Computed values

## orthorhombic Si<sub>2</sub>CNF (Cmc2<sub>1</sub>)
a learned potential, which relaxed it where DFT didn't results
V (MLIP-relaxed): 11.09 Å^3/atom
formation energy from geometry optimization with a machine learning interatomic potential alone: -1.356 eV atom⁻¹
ML-potential energy above competing phases at the potential's own optimised structure: 84 meV per atom

## rhombohedral Nb<sub>2</sub>BeO<sub>4</sub> (R3m)
the learned potential PET-MAD, at its own relaxed structure and not DFT's results
V (MLIP-relaxed): 10.47 Å^3/atom
formation energy from geometry optimization with a machine learning interatomic potential alone: -2.627 eV atom⁻¹
ML-potential energy above competing phases at the potential's own optimised structure: 53 meV per atom

## tetragonal OsMoSi<sub>3</sub> (I4mm)
the learned potential PET-MAD, at its own relaxed structure and not DFT's results
V (MLIP-relaxed): 13.13 Å^3/atom
formation energy from geometry optimization with a machine learning interatomic potential alone: -0.317 eV atom⁻¹
ML-potential energy above competing phases at the potential's own optimised structure: 139 meV per atom

## triclinic TiO<sub>3</sub>H<sub>2</sub> (P1)
a learned potential, which relaxed it where DFT didn't results
V (MLIP-relaxed): 9.83 Å^3/atom
formation energy from geometry optimization with a machine learning interatomic potential alone: -2.089 eV atom⁻¹
ML-potential energy above competing phases at the potential's own optimised structure: 102 meV per atom

## hexagonal NiSc<sub>2</sub>LiSi<sub>2</sub> (P-62m)
the learned potential PET-OMATPES, at its own relaxed structure and not DFT's results
V (MLIP-relaxed): 15.92 Å^3/atom
formation energy from geometry optimization with a machine learning interatomic potential alone: -0.717 eV atom⁻¹
ML-potential energy above competing phases at the potential's own optimised structure: 37 meV per atom

## orthorhombic Os<sub>6</sub>Ni<sub>4</sub>Ti<sub>5</sub>Hf<sub>5</sub> (Pmm2)
a learned potential, which relaxed it where DFT didn't results
V (MLIP-relaxed): 15.47 Å^3/atom
formation energy from geometry optimization with a machine learning interatomic potential alone: -0.583 eV atom⁻¹
ML-potential energy above competing phases at the potential's own optimised structure: 36 meV per atom

## PH6F3 (Pmmn)
the learned potential PET-MAD, at its own relaxed structure and not DFT's results
V (MLIP-relaxed): 9.48 Å^3/atom
formation energy from geometry optimization with a machine learning interatomic potential alone: -1.022 eV atom⁻¹
ML-potential energy above competing phases at the potential's own optimised structure: -2 meV per atom

## orthorhombic Al<sub>2</sub>Pt<sub>3</sub>Y<sub>2</sub> (Immm)
a learned potential, which relaxed it where DFT didn't results
V (MLIP-relaxed): 18.75 Å^3/atom
formation energy from geometry optimization with a machine learning interatomic potential alone: -1.057 eV atom⁻¹
ML-potential energy above competing phases at the potential's own optimised structure: 148 meV per atom